Simulation summary

formula	case	theory	remark	Maxwellian electron-impact ionization rate coefficient at Te = 2 eV [m³/s]	Maxwellian electron-impact ionization rate coefficient at Te = 3 eV [m³/s]	Maxwellian electron-impact ionization rate coefficient at Te = 5 eV [m³/s]	Maxwellian electron-impact ionization rate coefficient at Te = 10 eV [m³/s]
gaseous WF5(NCO)	name: pentafluoro(isocyanato)tungsten	binary-encounter-Bethe (BEB) theory on G0W0 levels//ωB97X-D3(BJ)	not checked against measurements	5.2e-17	7.6e-16	8e-15	6.1e-14